TiNiCu2 [#11], (010) surface plane, 5.6 Å thick layer by DFT-PBEsol => work function 4.15 eV